We ran r²SCAN+rVV10 on the coincidence interface of Mo(110) with two sheets of graphene (16:22 surface unit cell match, twist angle 6.2°, graphene strain -0.1% and -2.6%) (remark: an idealized interface; a lower structure may exist; its dispersion energy is unsure) and found that its minimum Mo-C separation across the interface is 2.25 Å.

We ran r²SCAN on the coincidence interface of Mo(110) with Si-terminated 3C-SiC(111) (6:5 surface unit cells, twist angle 19.5°, in-plane strain in SiC of 2.3% and 0.2%) (remark: an idealized interface) and found that its minimum Mo-C separation across the interface is 2.52 Å and its minimum Mo-Si separation across the interface is 2.52 Å.